DFT results

When the (100) surface of Co3Ga2Ge2 [Immm] (7.8 Å film) is calculated with optB88-vdW (remark: doubtful: it includes the strain energy of another functional's geometry), the surface energy is 1.05 J/m2.
When the Y₃Pd₂ (100) surface [P4/mbm] (slab thickness = 3.8 Å) is calculated with SevenNet-l3i5 (machine-learned potential), the surface energy is 0.88 J/m2.